Simulation summary

Calculations on K2MgZnP2 (Ibam, orthorhombic) with r²SCAN with spin–orbit coupling yield a r2SCAN gap with the coupling of 1.62 eV.
With r²SCAN, we obtain for MgZnMn4S8 (C2/m, monoclinic) a field gradient Vzz (Mg) of -0.33 ×10²¹ V/m², a field gradient's asymmetry (Mg) of 0.35, a quadrupole coupling size (Mg) of 1.61 MHz, a highest NQR line (Mg) of 0.470 MHz, a field gradient Vzz (Zn) of -0.98 ×10²¹ V/m² and a field gradient's asymmetry (Zn) of 0.09.
Calculations on Y3Ni4Ga4 (Immm, orthorhombic) with r²SCAN yield a mean Bader basin volume (Y) of 15.5 Å³, a mean Bader basin volume (Ni) of 17.4 Å³ and a mean Bader basin volume (Ga) of 19.1 Å³.
Calculations on La8CoSn2 (C2/m, monoclinic) with r²SCAN yield a net magnetic moment of 0.00 μB per atom.
Calculations on CsAc(HF2)2F2 (C2/c) with HSE yield a calculated band gap of 8.71 eV.
With HSE, we obtain for Tl2InPaF8 (I-4m2, tetragonal) a calculated band gap of 3.56 eV.
With r²SCAN, we obtain for K2Sr(SeO4)2 (R-3m, rhombohedral) an energy above hull of 0.0 meV/atom, a cohesive energy of 4.11 eV/atom and a density of 3.82 g/cm³.
Calculations on ScMgIr (I4mm, tetragonal) with r²SCAN yield a states at the Fermi level per eV per atom of its element (Sc 3d) of 0.095 and a states at the Fermi level per eV per atom of its element (Ir 5d) of 0.049.
Calculations on ScTiAs (P4/nmm, tetragonal) with r²SCAN yield a field gradient Vzz (Sc) of -2.52 ×10²¹ V/m², a field gradient's asymmetry (Sc) of 0.01, a quadrupole coupling size (Sc) of 13.4 MHz, a highest NQR line (Sc) of 2.88 MHz, a field gradient Vzz (Ti) of 1.37 ×10²¹ V/m² and a field gradient's asymmetry (Ti) of 0.04.
With r²SCAN, we obtain for the 193Ir Mössbauer resonance in Zr6Co2Ir (Immm, orthorhombic) a mean isomer shift against Ir metal of 1.66 mm/s.
Calculations on Tl2NbCl6 (I4/mmm) with r²SCAN+rVV10 yield a field gradient Vzz (Tl) of -2.79 ×10²¹ V/m², a field gradient's asymmetry (Tl) of 0.00, a field gradient Vzz (Nb) of 10.2 ×10²¹ V/m², a field gradient's asymmetry (Nb) of 0.00, a quadrupole coupling size (Nb) of 79.2 MHz and a highest NQR line (Nb) of 13.2 MHz.
With r²SCAN, we obtain for CaCu2P4 (Fddd, orthorhombic) a permittivity at 633 nm (ε1) of 16 and a permittivity at 633 nm (ε2) of 7.0.